Ru (P63/mmc), Al-F pair (Al on Ru's site and F off-centre on a vacant Ru site), 96-site supercell, 3.60 Å apart, on lattice sites 4.27 Å apart, sharing 3 host neighbours, F beside 3 Ru; RPBE on rescaled r2SCAN geometries (remark: the same calculation in r2SCAN missed its lab check on indium's pairs in Cu and Ag; may include binding to the vacancy beside F; the interaction reaches far, so further shells and periodic images may matter); binding energy of the complex (positive if association is favoured): -0.105 eV